Calculated properties

| Compound | Space group | Case | Theory | Remark | Result |
|---|---|---|---|---|---|
| α-AlF3(01-12) at its sixfold site | - | ligand transfer F* + NbCl5 → Cl* + NbFCl4, which hands Cl to a top Al atom (originally bonded to 6 F), 1.92 nm² cell | HSE06-D3(BJ)//r²SCAN+rVV10 | not checked against measurements | energy of the lowest-energy bound state located relative to the separated reactants -1.93 eV; ΔE$_{rxn}$ from the most strongly bound state found to the separated products 2.04 eV |
| (0001) face of 4H-SiC with one H on each top Si atom, after adsorbing 6.1 HCl units per nm² | - | removal of one surface atom as SiCl3(g), 0.98 nm² cell | r²SCAN+rVV10 | not checked against measurements; a rebuilt layer, which a real surface needn't reach; an upper bound; on the hexagonally stacked one of this polytype's two terraces | lowest removal energy found among the sites, with any ligands supplied by the surface 3.73 eV |
| V2AlC | P63/mmc | Cl migration by the interstitial mechanism, in the fastest direction, within the (001) plane | PBEsol + harmonic transition-state theory on rescaled r²SCAN geometries and vibrations | not checked against measurements; one saddle of the network is mostly a move of host atoms, with an assumed prefactor; most of the impurity would be trapped at vacancies, so a measured diffusivity would be lower | log₁₀ D (D in m²/s) at 100 °C -28.2; log₁₀ D (D in m²/s) at 400 °C -18.4; log₁₀ D (D in m²/s) at 800 °C -13.8; effective activation energy of diffusivity, −k$_B$ d(ln D)/d(1/T), at 400 °C 1.64 eV; log10 of the diffusion pre-exponential factor D$_0$ (m²/s) at 400 °C -6.1 |
| α-quartz silicon(IV) oxide | No. 154 | pair made of a Ga-on-Si substitution and Li in an interstitial position, charge 0 | r2SCAN | - | mean Bader charge on 2 O atoms at 1.3 Å from the defect centre -1.52 e; Bader charge of one O atom 2.7 Å from the defect center -1.48 e; mean Bader charge on 2 Si atoms at 2.8 Å from the defect centre 3.25 e; Bader charge of one O atom 2.8 Å from the defect center -1.48 e; mean Bader charge on 2 O atoms at 3.1 Å from the defect centre -1.64 e; mean Bader charge on 2 O atoms at 3.6 Å from the defect centre -1.64 e |
| slab of Ge(111) whose top-layer atoms are each capped with one H | - | etch step (*Ge)SiH2F + HF(g) + H2O(g) → *GeH + H2O(g) + SiH2F2(g) (HF breaking the last Si-Ge back bond, with H2O as the proton's relay), 1.25 nm² cell | r²SCAN+rVV10 | not checked against measurements | coadsorption energy E$_{coads}$ of both reactant molecules (negative = bound) -0.81 eV; E(separated products) − E(separated reactants) -1.17 eV; adsorbed product complex energy with respect to the isolated reactants -1.58 eV; product desorption energy (total for both gas molecules) 0.41 eV |
| lead(II) zirconate | No. 55 | Sn-on-Pb substitution, on the 4g site with 4 O neighbours at a mean 2.50 Å | DD-RSH-CAM | a further charge may be stable | lowest charge state that is stable -4 e |
| a-InGaZnO (In:Ga:Zn = 2:1:3) | - | O atom (neighbours Zn at 1.95 Å (which has 4 O), Zn at 2.02 Å (5 O), Zn at 2.11 Å (5 O), In at 2.19 Å (5 O)), defect-free, quenched sample 2, 1 eV broadening, energy scale calibrated to ZnO's measured peak | r²SCAN with half a core hole | not checked against measurements; a learned potential made the glass | maximum cross-section σ$_{max}$ of the 1st of 3 O K-edge absorption peaks 1.32 Mb; O K-edge XANES peak height (absolute cross section, 2nd of 3 peaks) 0.68 Mb; σ$_{abs}$ at the 3rd of 3 O K-edge peaks 0.52 Mb |
| gallium mononitride | - | pair made of a Sc-on-Ga substitution and the Ga vacancy, charge -2, spin 1/2, about C1 symmetry, nucleus: Ga with 4 N at 1.92 to 1.96 Å, 1.92 Å from the atom with the most spin, the lower in isotropic coupling's size of 2 such | PBEsol on HSE06 geometries | the isotropic part lacks core polarization | ⁶⁹Ga isotropic hyperfine coupling -78.3 MHz; ⁶⁹Ga anisotropic hyperfine parameter b (A∥ = a + 2b) 1.20 MHz |